HSEsol gives Sc3MgGa2 (space group P4/mmm) an average volume per atom of 19.5 Å3/atom.
SG4 gives LaCd (space group Cmcm, orthorhombic) a computed band gap of 0.00 eV.
HSE12 predicts that Ag2In2SeS3 (space group C2, monoclinic) (+1.5% biaxial strain in the (001) plane) has a frequency of the lowest Γ-point optical mode (negative values denote imaginary frequencies) of 38.25 cm^-1.
HSE06 predicts that CaCdF4 (space group P4/mmm, tetragonal) has a formation energy referenced to the Fm-3m phases of CaF2 and CdF2 of 1.368 meV atom⁻¹.
HSE06 gives CuMnAs (space group P4/nmm, tetragonal) (-3% biaxial strain in the (001) plane) (remark: not the ground state; doubtful: it relaxed to a cell whose proportions differ from the given one's by over 8%) a net spin moment of 1.61 μ_B/atom.
HSE06 predicts that Sc2ZnAl3 (space group P63/mmc, hexagonal) has a bulk modulus K of 89 GPa.
r²SCAN+rVV10 predicts that Cs2Ag2TiSe4 (space group C222) has a hole effective mass m_h* harmonically averaged over directions of 0.759 m_0.
LDA gives Rh2PtCuAl4 (space group C222, orthorhombic) a DOS within ~0.2 eV of E_F of 0.295 states/eV per atom.